compound, symmetry, method, compression modulus [GPa]
La2FeAgC, P4/mmm, r2SCAN meta-GGA, 79
Co6Ga5Ge, Cmmm, r2SCAN meta-GGA, 187
Sr₄BaTe₅, I4/mmm, r2SCAN+rVV10, 36
AuPd₂Ti, Pmmn, r2SCAN meta-GGA, 186
In₅AgLa, P4/mmm, r2SCAN meta-GGA, 56
CuBa₂O₂Cl, R3̄m, r2SCAN meta-GGA, 47
Ba₄P₂Se, I4₁/amd, r2SCAN+rVV10, 24
Ga₄Ir₂RuCa, R3̄m, r2SCAN meta-GGA, 113